r2SCAN run on O-covered RhAl(110) (CsCl structure type), 8.0 O atoms nm⁻², random deposition followed by annealing, mean of 2 realizations, slab cross-section 100 Å² (remark: not checked against measurements; a wider cell would probably scatter more) finished: fraction of reflected electrons with conserved in-plane wavevector = 0.62, interband reflection probability of electrons = 0.24